Calculated properties

r2SCAN+rVV10 gives a free-standing (011) film of 5 cation layers cut from polar orthorhombic (Pmn21) HfO2 (indexed on a 3.4 × 5.1 × 3.8 Å cell, 1×2 cell, with 1 × (O²⁻ added on the positive face and O²⁻ taken off on the negative face) per 87 Å² cell) (remark: not checked against measurements; it may have no barrier to the lower form; only metastable) a relative polar displacement (film center/bulk, along P_bulk) of 85 %, a mid-film cation–anion polar displacement (in-plane magnitude) of 0.165 Å and a mid-slab polar offset of cations from anions in the direction of the positive surface of 0.210 Å.

r2SCAN+rVV10 predicts that a free-standing (111) film of 10 cation layers cut from polar orthorhombic (Pca21) ZrO2 (polar axis c, with 1 × (F⁻ added on the positive face and O replaced by F on the negative face) per 46 Å² cell) (remark: not checked against measurements) has a relative polar displacement (film center/bulk, along P_bulk) of 103 %, a mid-film cation–anion polar displacement (in-plane magnitude) of 0.237 Å and a mid-slab polar offset of cations from anions in the direction of the positive surface of 0.181 Å.

r2SCAN+rVV10 predicts that a Pca2_1 Hf0.5Zr0.5O2 (001) slab in vacuum (12 cation layers) (polar axis c, Hf and Zr in alternate planes, with 1 × (F⁻ added on the positive face and O replaced by F on the negative face) per 26 Å² cell) (remark: not checked against measurements) has a relative polar displacement (film center/bulk, along P_bulk) of 108 %, a mid-film cation–anion polar displacement (in-plane magnitude) of 0.002 Å and a mid-slab polar offset of cations from anions in the direction of the positive surface of 0.313 Å.